First-principles data

[r²SCAN] Au2Cu5Rh (I4/mmm), 197Au Mössbauer spectrum: quadrupole splitting (QS) at the Au site = 0.82 mm/s, EFG V_zz (Au) = 7.73 ×10²¹ V/m², (V_xx − V_yy)/V_zz at the Au site = 0.00
[r²SCAN] Au2Mg8Ge (Immm), 197Au Mössbauer spectrum: quadrupole splitting (QS) at the Au site = 0.65 mm/s, EFG V_zz (Au) = 5.86 ×10²¹ V/m², (V_xx − V_yy)/V_zz at the Au site = 0.50
[r²SCAN] Ga7IrBa2 (P-4m2), 193Ir Mössbauer spectrum: quadrupole splitting (QS) at the Ir site = 2.27 mm/s, EFG V_zz (Ir) = 14.7 ×10²¹ V/m², (V_xx − V_yy)/V_zz at the Ir site = 0.00
[r²SCAN+rVV10] Pd2IrSe6 (C2/m), 193Ir Mössbauer spectrum: quadrupole splitting (QS) at the Ir site = 1.86 mm/s, EFG V_zz (Ir) = 12.0 ×10²¹ V/m², (V_xx − V_yy)/V_zz at the Ir site = 0.22
[r²SCAN] AuSc3N (R-3c), 197Au Mössbauer spectrum: quadrupole splitting (QS) at the Au site = -1.41 mm/s, EFG V_zz (Au) = -13.3 ×10²¹ V/m², (V_xx − V_yy)/V_zz at the Au site = 0.00
[r²SCAN] Zn2AuMgLa (Imm2), 197Au Mössbauer spectrum: quadrupole splitting (QS) at the Au site = -1.98 mm/s, EFG V_zz (Au) = -17.9 ×10²¹ V/m², (V_xx − V_yy)/V_zz at the Au site = 0.51
[r²SCAN] Fe3Ir (P4/mmm), 193Ir Mössbauer spectrum: quadrupole splitting (QS) at the Ir site = 0.69 mm/s, EFG V_zz (Ir) = 4.48 ×10²¹ V/m², (V_xx − V_yy)/V_zz at the Ir site = 0.00
[r²SCAN] KAuAt4O12 (C2), 197Au Mössbauer spectrum: quadrupole splitting (QS) at the Au site = 1.75 mm/s, EFG V_zz (Au) = 16.4 ×10²¹ V/m², (V_xx − V_yy)/V_zz at the Au site = 0.16
[r²SCAN] Au2Ag3Y2 (Cmmm), 197Au Mössbauer spectrum: quadrupole splitting (QS) at the Au site = 3.88 mm/s, EFG V_zz (Au) = 32.1 ×10²¹ V/m², (V_xx − V_yy)/V_zz at the Au site = 0.96
[r²SCAN+rVV10] Sn4AuTe5 (I4/mmm), 197Au Mössbauer spectrum: quadrupole splitting (QS) at the Au site = -0.44 mm/s, EFG V_zz (Au) = -4.12 ×10²¹ V/m², (V_xx − V_yy)/V_zz at the Au site = 0.00
[r²SCAN] In3AuIr (P2), 193Ir Mössbauer spectrum: quadrupole splitting (QS) at the Ir site = -1.49 mm/s, EFG V_zz (Ir) = -8.84 ×10²¹ V/m², (V_xx − V_yy)/V_zz at the Ir site = 0.76
[r²SCAN+rVV10] IrPdBi6 (R-3), 193Ir Mössbauer spectrum: quadrupole splitting (QS) at the Ir site = -0.74 mm/s, EFG V_zz (Ir) = -4.79 ×10²¹ V/m², (V_xx − V_yy)/V_zz at the Ir site = 0.00